Computed values

* V₂TiHf₂Se₁₀ [P-3m1]: PBEsol+SOC density of states within about 0.4 eV of the Fermi level 0.497 states/eV per atom, largest spin moment on one atom 1.289 μB, largest orbital moment on one atom, in size 0.021 μB
* Mg₃BeS₂Se₂ [R3m]: PBEsol volume 22.0 Å³/atom
* BaNi3 [R-3m], -3% biaxial strain in the (0001) plane: TM density of states within about 0.2 eV of the Fermi level 0.856 states/eV per atom, mean Fermi velocity 2.954 10⁵ m/s
* Co₂Ir₃Mo [C2/m]: RPA@PBEsol (remark: doubtful: it includes the strain energy of another functional's geometry) energy of formation 0.01 eV/atom
* Ni₂CrZn₅O₈ [P4/mmm]: PBEsol volume 9.5 Å³/atom
* Al₂K₂Se₃S [Pm], constrained to the Rb₂Al₂Se₃S lattice: LDA theoretical smallest direct gap 2.726 eV
* Pt₂HfY [P4/mmm]: LDA volume 18.8 Å³/atom
* ScLu₃Ge₄ [Cm], +2% (010) biaxial strain, out-of-plane dimension fixed: HSE06 (remark: doubtful: the average over energy may be far from the value at the Fermi level itself, and can even change the other way) density of states within about 0.2 eV of the Fermi level 0.373 states/eV per atom
* hexagonal La₂O₂S [P-3m1]: r2SCAN lattice constant a 4.054 Å, lattice constant c 6.955 Å, density 5.734 g/cm³, mean distance to the nearest neighbour 2.541 Å, shortest distance from O to its first shell of neighbours 2.415 Å, longest distance from O to its first shell of neighbours 2.426 Å; vs observed: a = 4.051, c = 6.943 Å (A-type rare earth oxide), density 5.77 g/cm³
* RuCuZn2 [Pm-3m]: r2SCAN density of states within about 0.4 eV of the Fermi level 0.565 states/eV per atom, spin polarisation near the Fermi level -29.18 %, largest spin moment on one atom 1.254 μB, energy relative to the Fm-3m order 24.35 meV/atom
* MoIrCu2Al2 [Fmm2]: HSE06 volume 13.9 Å³/atom
* PtHfS₃Te [P3m1], +1.5% [0001] uniaxial strain: MN15-L mean electron mass 0.67 m_e
* Mo₅Ti₃ [Imm2]: BEEF-vdW density of states within about 0.2 eV of the Fermi level 1.182 states/eV per atom
* CuMnGaS3 [P1], spins up-up-down-down: WC largest spin moment on one atom 4.273 μB, energy relative to the parallel start -10.75 meV per Mn atom
* ZnRuLaSr₃O₈ [Amm2], +1.6% (100) biaxial strain, out-of-plane dimension fixed: r2SCAN largest spin moment on one atom 2.024 μB, energy relative to the unstrained cell 5.790 meV/atom, mean in-plane stress, positive in tension 4.313 GPa
* PdCr₃ [Pm-3n]: MS-PBEl volume 12.2 Å³/atom
* Hf2NbSnS8 [P2/m], +2% uniaxial strain along [001], other dimensions held: LDA density of states within about 0.4 eV of the Fermi level 0.278 states/eV per atom
* LaPdInGa2 [Imm2], +3% biaxial strain in the (100) plane: GAM density of states within about 0.2 eV of the Fermi level 0.591 states/eV per atom
* Al₄In₂P₃Sb₃ [P3m1], under biaxial strain of -2% in the (0001) plane: HSE06 theoretical smallest direct gap 0.267 eV
* IrNa₂F₆ [P-31m], under 2.5 GPa: r2SCAN+rVV10 net moment 0.11 μB/atom
* CuAg₆ [C2/m], +3.6% shear, axes [100] and [010]: PBEsol theoretical band gap 0.00 eV
* Ta₂BaSb₂O₁₁ [Cm]: PBEsol energy of formation -2.20 eV/atom
* Al₂Co₂RhIrTi₂ [P-4m2]: vdW-DF-cx theoretical band gap 0.00 eV
* Hf2Pt3Cu3 [Pmmm], at 4.5 GPa: PET-OMAD-S (machine-learned potential) volume 14.6 Å³/atom
* Ba6InAu [I4/mmm]: PET-MAD-S 1.6 (machine-learned potential) (remark: without LO-TO splitting) top optical phonon 102 cm-1
* ZnCs₂I₄ [P2₁/m]: PET-MAD-S 1.6+D3(BJ) (machine-learned potential) shear modulus (Hill average) 5.42 GPa, Young's modulus (Hill average) 13.79 GPa, Poisson's ratio (Hill average) 0.273, longitudinal speed of sound in a polycrystal 1.983 km/s, transverse speed of sound in a polycrystal 1.109 km/s, elastic Debye temperature 103.2 K
* CrTiZr₄N₆ [C2/m]: MACE-MPA-0 (machine-learned potential) energy of formation -1.36 eV/atom
* Bi₂MgO₄ [C2/m]: PBEsol energy of formation -1.53 eV/atom
* Al₅Cu₃NiRh [P4mm]: LDA (remark: doubtful: it includes the strain energy of another functional's geometry) energy of formation -0.49 eV/atom
* Cu2NbVO6 [R3], -3% uniaxial strain along [0001]: r2SCAN lattice constant a 5.124 Å, lattice constant c 13.73 Å, density 5.856 g/cm³, mean distance to the nearest neighbour 1.890 Å, shortest distance from Cu to its first shell of neighbours 2.032 Å, longest distance from Cu to its first shell of neighbours 2.271 Å
* Cs2SnF4I2 [I4/mmm]: PBEsol energy of formation -2.18 eV/atom
* Ba₄SrMgN₂Bi₂ [Cmmm]: PBEsol (remark: without LO-TO splitting) top optical phonon 496 cm-1